We ran DFT-r2SCAN on Ta$_4$W$_5$Mo (#123) and found that its density of states within about 0.2 eV of the Fermi level is 0.533 states/eV per atom. We ran mBEEF on a (10-10) surface slab of Na$_3$Ba$_3$AsSb$_2$ (about 7 Å thick (on the ordered crystal's own axes), with Ca for the outermost Ba) and found that its ionization energy is 3.77 eV. When a neutral Kr interstitial in AgHg2InS4 (I-42m) (32-atom cell, from the pure elements) is calculated with DFT-HSE06 (remark: doubtful: it includes the strain energy of another functional's geometry), the formation energy is 3.20 eV. We ran DFT-r2SCAN on substitutional Sb on the As site in BaHfAs$_2$O$_8$ (#147) (1 in 6) and found that its substitution energy is 1.07 eV. We ran DFT-PBEsol on Sr substituting for La in La2PdO2 (I4/mmm) (1 in 10) and found that its lattice constant a is 4.008 Å, its lattice constant c is 13.14 Å, its mean distance from the doped site to its 4 nearest neighbours is 2.417 Å and its change in volume per atom is 6.220 %. We ran DD-RSH-CAM on HgB$_2$SnO$_6$ (#148) and found that its computed widest gap near the Fermi level is 5.128 eV and its computed gap between filled and empty levels is 5.128 eV. We ran PBEsol+D3 on the (110) surface of CsIF (I4/mmm) (9.3 Å film) and found that its electron affinity is 3.06 eV. We ran PBEsol+DMFT on the (110) Nb$_2$CrRu surface (#123) (4.4 Å film) and found that its largest lasting moment of a d shell in the paramagnet is 1.416 μB, its largest instantaneous moment of a d shell is 2.490 μB and its mass enhancement of the quasiparticles is 2.015. We ran DFT-HSE06 on the (100) CaYZn$_4$ surface (#71) (6.6 Å film) (remark: doubtful: it includes the strain energy of another functional's geometry) and found that its surface energy is 1.14 J/m². When FrLi2P (Pmmn) is calculated with PET-MAD-S 1.6 (machine-learned potential), the shear modulus (Hill average) is 11.29 GPa, the Young's modulus (Hill average) is 29.11 GPa, the highest zone-centre vibration of the computed cell is 465.1 cm⁻¹, the Poisson's ratio (Hill average) is 0.289, the longitudinal speed of sound in a polycrystal is 2.966 km/s and the transverse speed of sound in a polycrystal is 1.615 km/s. When substitutional Ge on the As site in Sr$_3$As$_2$ (#164) (1 in 12) is calculated with MS0, the computed widest gap near the Fermi level is 0.389 eV and the computed gap between filled and empty levels is 0.169 eV. We ran DFT-HSE06 on the (001) AlSiP$_3$ surface (#62) (9.1 Å film) and found that its mean distance to the nearest neighbour is 2.236 Å, its distance between the film's outermost nuclei is 7.676 Å and its shortest distance between two atoms is 2.111 Å. We ran SOGGA on EuSeS (Cm) and found that its magnetic moment is 2.00 μB per atom. When substitutional P on the S site (site 1 of 2) in Ba$_2$CaB$_2$S$_6$ (#12) (1 in 18) is calculated with DFT-HSE06 (remark: doubtful: it includes the strain energy of another functional's geometry), the substitution energy is 2.53 eV. When Cr substituting for Ge in chalcopyrite ZnGeAs2 (I-42d) (1 in 8) is calculated with DFT-PBEsol, the substitution energy is 1.29 eV. We ran MACE-MPA-0+D3(BJ) (machine-learned potential) on Cd$_3$Zn$_5$Se$_4$Te$_4$ (#160) and found that its bulk modulus is 48 GPa. We ran r²SCAN+SOC on the neutral Ta vacancy (site 5 of 7) in Ta$_{13}$Nb$_3$ (#38) (32-atom cell) (remark: doubtful) and found that its density of states within about 0.4 eV of the Fermi level is 1.178 states/eV per atom. We ran DFT-PBEsol on the (110) Hf$_2$RhZn surface (#123) (7.0 Å film) and found that its surface energy is 1.87 J/m². When the (11-20) Ga$_3$BN$_2$P$_2$ surface (#156) (5.0 Å film) is calculated with DFT-HSE06, the computed band gap is 1.87 eV. We ran DFT-r2SCAN on Rb2ReBr6 (Fm-3m) (remark: not the ground state) and found that its bulk modulus is 14 GPa. When V$_4$W$_5$ (#12) is calculated with DFT-PBEsol, the lowest optical phonon at the zone centre (negative if imaginary) is 114.2 cm⁻¹. When neutral interstitial Zn in MoZnInF$_6$ (#149) (27-atom cell) is calculated with DFT-PBEsol, the largest shift of a host atom is 0.338 Å. We ran r²SCAN+SOC on the (110) Zr$_3$Ti$_2$Ag surface (#123) (4.3 Å film) and found that its density of states within about 0.2 eV of the Fermi level is 1.071 states/eV per atom. When Nb$_7$Rh$_6$ (#166) is calculated with DFT-PBEsol, the formation energy is -0.38 eV per atom. When NbV$_2$W$_3$Mo$_6$ (#65) is calculated with DFT-PBEsol, the density of states within about 0.4 eV of the Fermi level is 0.553 states/eV per atom, the shear modulus (Hill average) is 117.8 GPa, the Young's modulus (Hill average) is 308.2 GPa, the Poisson's ratio (Hill average) is 0.308, the longitudinal speed of sound in a polycrystal is 5.938 km/s and the transverse speed of sound in a polycrystal is 3.129 km/s. We ran rVV10 on a neutral Hf-on-Pt antisite defect in HfSnPt$_2$Se$_8$ (#12) (24-atom cell, from the pure elements) and found that its formation energy is -1.78 eV. We ran HSE03 on the (001) surface of La2Au (Pnma) (4.7 Å film) and found that its density of states within about 0.2 eV of the Fermi level is 1.460 states/eV per atom. We ran TPSS on the (100) Cd$_2$SeTe surface (#31) (8.9 Å film) and found that its electron affinity is 3.96 eV. When the (001) surface of GaP (P42/mnm) (3.8 Å film) is calculated with PET-OMat-S (machine-learned potential), the surface energy is 0.58 J/m². Experimentally, GaP (zinc-blende, F-43m) has a surface energy of 1.9 J/m² ((110) face). We ran DFT-PBEsol on a (0001) surface slab of Ir (about 13 Å thick, with Pd for the outermost Ir) and found that its work function is 5.11 eV. We ran DFT-r2SCAN on neutral C in an interstitial position in Fe$_3$Pt$_4$Ni$_5$ (#115) (48-atom cell, from the pure elements) and found that its formation energy is 1.78 eV. When Nb$_2$TiSnS$_4$Se$_4$ (#12) is calculated with HSEsol, the density of states within about 0.4 eV of the Fermi level is 0.294 states/eV per atom.